Computed values

formula  space group  system  experimental value  theory  remark  result
Sc2SrSi3O10  P2_1/m  -  -  r2SCAN  -  gravimetric heat capacity at constant volume (298 K) 0.633 kJ/(kg K)
RbMgCO3F  P-62m  -  -  r2SCAN  -  frequency-pressure slope of the highest phonon mode 6.0 cm-1/GPa; mode Grüneisen parameter γ of the highest optical phonon 0.27; minimum mode Grüneisen parameter γ_min (ω ≥ 50 cm-1) -0.4; B 69 GPa
Ba3GeTe4  Pmn2_1  -  -  r2SCAN+rVV10  has imaginary modes; without LO-TO splitting  highest phonon wavenumber at q = 0 (without LO–TO splitting) 163 cm^-1
In5CuS8  C2  at 600 K  -  r2SCAN  -  κL along a in a single 100 nm grain 1.4 W/m·K; lattice contribution to the thermal conductivity along b within one grain of size 100 nm 1.6 W/m·K; lattice contribution to the thermal conductivity along c within one grain of size 100 nm 1.3 W/m·K
Bi2Ni2HfMg  I-42d  conduction electrons  -  HSE06 + SOC  -  Seebeck coefficient at 600 K and a carrier concentration of 1e+18 cm⁻³ 10 μV K⁻¹; Seebeck coefficient at 600 K and a carrier concentration of 1e+19 cm⁻³ -251 μV K⁻¹; Seebeck coefficient at 600 K and a carrier concentration of 1e+20 cm⁻³ -292 μV K⁻¹; Seebeck coefficient at 600 K and a carrier concentration of 1e+21 cm⁻³ -119 μV K⁻¹
VTaO4  P2/c  -  -  r2SCAN+U  without LO-TO splitting  highest phonon wavenumber at q = 0 (without LO–TO splitting) 828 cm^-1
MoN2 (molybdenum dinitride)  P-6m2  at 600 K  -  r2SCAN  -  frequency at 50% cumulative lattice thermal conductivity 157 cm^-1; frequency at 90% cumulative lattice thermal conductivity 277 cm^-1
V2NiTe2O10  P-1  -  -  r2SCAN+U  -  percent expansion of the a axis for 1% volume expansion 0.34; Δb/b (%) per 1% ΔV/V 0.21; percent c-axis strain at 1% volumetric strain 0.40
MoPO4F  C2/m  at 300 K  -  r2SCAN+U  -  κL along a in a single 100 nm grain 3.4 W/m·K; lattice contribution to the thermal conductivity along b within one grain of size 100 nm 5.7 W/m·K; lattice contribution to the thermal conductivity along c within one grain of size 100 nm 3.0 W/m·K
C12H6N4O2Zn  Pc  -  -  r2SCAN and r2SCAN+rVV10  -  highest polar LO phonon frequency 3192 cm^-1
PtCa8N4  F-43m  -  -  r2SCAN  -  largest thickness-shear coupling k² 3.7 %; largest effective e31 of a substrate-clamped film 0.41 C/m2; largest piezoelectric energy harvesting (PEH) figure of merit 0.96 GPa
thenardite-type cadmium orthosilicate  -  -  -  r2SCAN  -  main Raman peak position 849 cm^-1; integrated intensity of the strongest Raman line as a percentage of the total 26; Raman efficiency (strongest line) 44 ×10⁻⁹ per cm per sr; Raman scattering efficiency integrated over the whole spectrum 170 ×10⁻⁹ per cm per sr; Tr(ε∞)/3 3.67
CoSbAsO6  P-31c  at 600 K  -  r2SCAN+U  -  force from third-order IFCs as % of that from second-order IFCs at classical thermal displacements 16; 100 × τ_4ph⁻¹/τ_total⁻¹ for heat-carrying modes 9; tunnelling contribution as a percentage of thermal conductivity 8
Zn2Cd2TeSe3  C2  conduction electrons  -  r2SCAN + SOC  -  Seebeck coefficient at 600 K and a carrier concentration of 1e+18 cm⁻³ -304 μV K⁻¹; Seebeck coefficient at 600 K and a carrier concentration of 1e+19 cm⁻³ -132 μV K⁻¹
antiperovskite Ca3SnO  Pm-3m  -  -  r2SCAN  may be too low, without LO-TO splitting  maximum phonon frequency 402 cm^-1
Sn2TiO6  P4_2/mnm  at 600 K  -  r2SCAN  -  frequency at 50% cumulative lattice thermal conductivity 82 cm^-1; frequency at 90% cumulative lattice thermal conductivity 240 cm^-1
ZnSr3O4  Cmmm  conduction electrons  -  r2SCAN + SOC  -  peak τ-scaled power factor σS²/τ at 300 K 2.4 ×10¹⁰ W/(m K² s); peak τ-scaled power factor σS²/τ at 600 K 6.6 ×10¹⁰ W/(m K² s); peak τ-scaled power factor σS²/τ at 900 K 12 ×10¹⁰ W/(m K² s)
MgCu2SiS4  I-42m  -  -  r2SCAN  signs depend on the cell's orientation  piezoelectric matrix element e14 (stress-charge form) -0.18 C/m2; piezoelectric matrix element e36 (stress-charge form) -0.31 C/m2
CsPO3 (cesium metaphosphate)  Pnma  conduction electrons  -  HSE06 + SOC  -  Seebeck coefficient at 600 K and a carrier concentration of 1e+18 cm⁻³ -488 μV K⁻¹; Seebeck coefficient at 600 K and a carrier concentration of 1e+19 cm⁻³ -293 μV K⁻¹; Seebeck coefficient at 600 K and a carrier concentration of 1e+20 cm⁻³ -122 μV K⁻¹
TaHfN  P4/nmm  -  -  r2SCAN  -  phonon energy at which the cumulative resistivity at 77 K reaches 50% of its total 13 meV
SrBaO2  P4/mmm  -  -  r2SCAN  -  theoretical lowest direct bandgap 2.64 eV
GaMgF5  C222_1  -  -  r2SCAN  without LO-TO splitting  highest phonon wavenumber at q = 0 (without LO–TO splitting) 620 cm^-1
UCs4Se5  I4  at 300 K  -  r2SCAN+rVV10  -  κL 0.55 W/m·K; κ_lat without phonon-isotope scattering 0.56 W/m·K; phonon thermal conductivity κph in grains of size 100 nm 0.45 W/m·K; lattice thermal diffusivity αL 0.54 mm²/s; volumetric heat capacity at constant volume 1.02 MJ/(m³ K); heat-capacity-weighted anharmonic linewidth-to-frequency ratio in percent 4.3
Zn2P2S6 (zinc phosphorus trisulfide)  C2/m  p-type carriers  -  HSE06 + SOC  -  Seebeck coefficient at 300 K and a carrier concentration of 1e+18 cm⁻³ 560 μV K⁻¹; Seebeck coefficient at 300 K and a carrier concentration of 1e+19 cm⁻³ 363 μV K⁻¹; Seebeck coefficient at 300 K and a carrier concentration of 1e+20 cm⁻³ 180 μV K⁻¹; Seebeck coefficient at 300 K and a carrier concentration of 1e+21 cm⁻³ 51 μV K⁻¹
Ga3SiCN3  Pm  -  -  r2SCAN  -  highest polar LO phonon frequency 894 cm^-1
milotaite (PdSbSe)  -  -  -  r2SCAN  without LO-TO splitting  highest phonon wavenumber at q = 0 (without LO–TO splitting) 190 cm^-1
AuCsO  I4/mmm  -  -  r2SCAN+rVV10 and r2SCAN  -  main Raman peak position 82 cm^-1; integrated intensity of the strongest Raman line as a percentage of the total 38; Raman efficiency (strongest line) 250 ×10⁻⁹ per cm per sr; Raman scattering efficiency integrated over the whole spectrum 650 ×10⁻⁹ per cm per sr; Tr(ε∞)/3 3.88
SrTiO3 (strontium titanium oxide)  Imma  -  SrTiO3 (Pm-3m): electronic permittivity = 6.2 (from n squared)  r2SCAN  -  Tr(ε∞)/3 5.65
HfIn2Se3  P2_1/m  -  -  r2SCAN+rVV10  -  average on-site force constant of In 30 N/m; average on-site force constant of Hf 142 N/m; average on-site force constant of Se 98 N/m
CsLuW2O8  P2/c  -  -  r2SCAN  -  Cs-projected mean phonon frequency 61 cm^-1; Lu-projected mean phonon frequency 132 cm^-1; W-projected mean phonon frequency 194 cm^-1; O-projected mean phonon frequency 465 cm^-1
FeZr2  I4/mcm  -  -  r2SCAN  -  phonon free energy Fph(50 K) 25 meV atom⁻¹; phonon free energy Fph(100 K) 20 meV atom⁻¹; phonon free energy Fph(200 K) -2 meV atom⁻¹; phonon free energy Fph(298 K) -35 meV atom⁻¹; phonon free energy Fph(600 K) -181 meV atom⁻¹; phonon free energy Fph(1000 K) -435 meV atom⁻¹
orthorhombic perovskite lanthanum chromium oxide  -  -  -  r2SCAN+U  -  root mean square displacement (RMSD) of O along the crystallographic a axis at 298 K 0.082 Å; root mean square displacement (RMSD) of O along the crystallographic b axis at 298 K 0.078 Å; root-mean-square displacement of oxygen along the c axis at 298 K 0.077 Å